| formula | functional | smallest bond length between C of the adsorbate and Ru of the surface [Å] | length of the longest C-C bond within the adsorbed species [Å] |
|---|---|---|---|
| cyclo[C(CC)CCHCHCHCH](ads) on Ru(101̄5) | rev-vdW-DF2 | 1.97 | 1.47 |